First-principles data

At the r²SCAN ΔSCF on r²SCAN+rVV10 geometries level, a surface Ru atom (bonded to 9 Ru, and to C of the adsorbate; 1.2 Å below the adsorbate-free surface's top heavy atom) beside the adsorbed product of the step Pt(MeCp)Me3 → C9H15Pt* + H* (Pt(MeCp)Me3 dissociates at a C-H bond of the ring's methyl) on Ru(0001), with a quarter layer of O in hcp hollows (2×2) (coverage 0.99 per nm²) (remark: its lab check passed, but had no case like this; the product may have lower forms) shows an EB(Ru 3d5/2) (EF = 0, calibrated to one experimental line) of 279.55 eV, a XPS chemical shift of Ru 3d5/2 from the substrate component of -0.45 eV, an initial-state term of ΔEB(Ru 3d5/2) relative to the substrate line of -0.39 eV and a Ru 3d5/2 core-level shift from the substrate line (final-state part only) of -0.06 eV.